crystal; symmetry; theory; remark; mixing enthalpy with respect to I4/mmm LaAg2Si2 and I4/mmm LaCo2Si2 [meV/atom]
LaCoAgSi2; F222; AM05; doubtful: it includes the strain energy of another functional's geometry; 156.9